With r²SCAN, we obtain for cubic ZnS (F-43m) with I on 6.25% of the S sites (1.6×10²¹ cm⁻³) (periodic array of neutral dopants, at the undoped r2SCAN lattice) (remark: the same calculation in HSE06 missed its lab check) a change from spin-orbit coupling in the optical effective mass (undoped host with as many electrons in rigid bands) of 0.0 %. With r²SCAN, we obtain for an In atom (bonded to 6 O; 3.57 Å from the defect) at interstitial H (charge +1; as a hydroxyl; nearest metals In at 2.5 Å, In at 2.6 Å, Ga at 2.6 Å, Zn at 2.7 Å and In at 2.7 Å) in amorphous 2:1:3 indium-gallium-zinc oxide (remark: not checked against measurements; a learned potential made the glass; without the cell's charged background, about 0.2 eV higher per unit of positive charge; with the core hole its sign may differ) an initial-state In 1s binding-energy shift (relative to its element's mean in the defect-free film) of 0.22 eV and an initial-state In 1s binding-energy shift (relative to the same atom without the defect) of 0.03 eV.